First-principles data

Q: What does DFT-r2SCAN give for Cu₃AuBe₂ (No. 20)?
A: The net moment is 0.0 μB/atom.

Task: estimate the DFT-r2SCAN result for RbBaAlF₆ (No. 216).
Answer: electronic permittivity by r2SCAN 2.19

Q: What does r2SCAN+U give for Ba₂Co₂O₅ (No. 5)?
A: The calculated band gap is 2.0 eV.

Q: What does DFT-r2SCAN give for MgBe₂Se₃ (No. 9)?
A: The volume is 20 Å³/atom.